crystal  symmetry  method  V/N [Å^3/atom]
monoclinic LuTaS₂Se₂  Pm  r²SCAN+rVV10  23.7
hexagonal YFeNi₄  P-6m2  SevenNet-0 (machine-learned potential)  13.9